Simulation summary

GW (G0W0 from r²SCAN) gives Tl2WO4 [P-3m1] a computed E_gap of 5.04 eV.